First-principles data

r2SCAN ΔSCF on r2SCAN+rVV10 geometries gives an O atom (bonded to H and C; donating an H bond to O) of intact adsorbed hexafluoroacetylacetone (enol) on pristine platinum (111) substrate (coverage 0.94 × 10¹⁴ cm⁻²) (remark: its lab check passed, but had no case like this) an O 1s binding energy (referenced to the Fermi level, calibrated to one measured line) of 532.00 eV.
harmonic transition-state theory on r2SCAN+rVV10//rev-vdW-DF2 gives the reaction HfH(cyclo[CCHCHCHCH])Cp(NH)* → Hf(cyclo[CCHCHCHCH])Cp(NH)* + H* on Hf/N-terminated HfN(100) (remark: the same calculation in rev-vdW-DF2 missed its lab check on barriers) a log10 of the rate constant of the forward reaction in s⁻¹ at 200 °C of 5.9, a log10 of the rate constant of the forward reaction in s⁻¹ at 300 °C of 7.1, a log10 of the rate constant of the forward reaction in s⁻¹ at 400 °C of 8.0 and a lg(k_rev/s⁻¹) at 300 °C, site-normalised, unit coverages of 9.7.
PBE0-D3(BJ)//ωB97X-D3(BJ) gives the gas-phase dissociation Sc(OH)(OiPr)2 → Sc(OiPr)2 + OH (remark: not checked against measurements) a bond dissociation energy at 0 K of 5.21 eV.
PBEsol on HSE06 geometries gives an In vacancy adjacent to a P-on-In antisite defect in InP (charge 0, spin 1/2, about Cs symmetry, nucleus: P with 3 In at 2.51 to 2.53 Å, 3.92 Å from the atom with the most spin, mean of 2 alike) (remark: a lower, rearranged state exists; the isotropic part lacks core polarization; in a test radical the isotropic part was over 25% off the all-electron value) an A_iso(³¹P) of 87.0 MHz and a ³¹P anisotropic hyperfine coupling constant b (A∥ = a + 2b) of 11.3 MHz.
HSE06 hybrid DFT gives a B vacancy adjacent to an As-on-B antisite defect in cubic AsB (ground-state configuration in each charge state) (remark: the spin is unsure; not checked against measurements) a (+/0) thermodynamic transition level above the valence band edge of 0.30 eV, a shift per unit pressure of the (+1/0) defect level measured from the valence band edge, E_T − E_V of -9 meV/GPa and a ∂(E_CBM − ε(+1/0))/∂P of 3 meV/GPa.
r2SCAN meta-GGA predicts that an O atom (bonded to 3 In; 3.14 Å from the defect) at an O vacancy (charge +2; the missing O was bonded to 3 In and 1 Ga; nearest metals In at 2.4 Å, In at 2.5 Å, Ga at 2.7 Å, In at 2.7 Å and Ga at 3.2 Å) in amorphous indium gallium oxide with an atomic In:Ga ratio of 1:1 (remark: such values missed their lab check; a learned potential made the glass; the structure isn't a minimum in HSE06) has a ¹⁷O quadrupolar coupling constant C_Q of 5.18 MHz and a η_Q of 0.88.
r2SCAN + one-dimensional multiphonon theory with HSE06 coupling predicts that Zn on Si's site next to interstitial Co in diamond cubic Si (space group Fd-3m) (net spin 0 μB at charge +1 and 1 μB at charge 0) (remark: the spin is unsure; may be a broken-symmetry spin state; the carrier changes its orbital on the way; one charge would lose its carrier to a band; from an extrapolated curve; such values missed their lab check badly, and real capture can be far faster) has a direct multiphonon hole capture cross-section at room temperature, charge state 0 of 6.1e-17 cm².
PBE0-D3(BJ)/SMD//B3LYP-D4 gives the aqueous Si(SiH3)2(OH)-H + OH⁻ reaction (Si-H cleavage, Si cluster model) (plus 3 explicit H2O, etchant conc. 1 M, proceeding associatively) (remark: this method missed its lab check; rough, as its top isn't a saddle) a common logarithm of the transition-state theory (TST) rate per bond per second in 1 molar etchant at 25 °C of 3.3.
harmonic transition-state theory on RPBE//rev-vdW-DF2 predicts that the reaction Si2H6* → 2 SiH3* on Co/Si-terminated CoSi(100) precovered with 1.3 iPr-amd per nm² (1.56 nm² cell, iPr-amd: N,N'-diisopropylacetamidinate) (remark: the barrier may be too high, as the path starts above the reactants' lowest state) has a lg(k_rev/s⁻¹) at 300 °C, site-normalised, unit coverages of -3.4 and a decadic logarithm of the reactive sticking coefficient at 300 °C in the absence of blocking by the layer of -8.6.
r2SCAN on HSE06 geometries predicts that a Mn atom occupying a Si lattice site in sinoite (N2OSi2) (charge -1, spin 2, about C1 symmetry, nucleus: O with 1 Si at 1.60 Å and 1 Mn at 1.81 Å, 1.81 Å from the atom with the most spin) (remark: in a test radical the isotropic part was over 25% off the all-electron value) has an isotropic hyperfine interaction with the oxygen-17 nucleus of -3.93 MHz and an axial component of the ¹⁷O hyperfine tensor, (A∥ − A_iso)/2 of 2.72 MHz.
rev-vdW-DF2 gives CH3NH* on tetragonal MoSi2(110) (Mo/Si termination) (remark: this method missed its lab check) a formation energy E_f with respect to gaseous CH4, NH3 and H2 of 0.05 eV.
r2SCAN+rVV10 predicts that Hf0.75Zr0.25O2:Ge (Pca2₁, Ge on 3.12% of cation sites) (all stresses relaxed to zero, one SQS model Hf23Zr8GeO64, homogeneous (not domain-wall) switching with polar and spacer layers swapped) (remark: not checked against measurements; another path to the same state is lower) has a polarisation switching barrier of 71.3 meV per formula unit.